r²SCAN+U run on erbium titanate in #227 (remark: 4f moments left out) finished: net magnetic moment μ = 0.00 μB/atom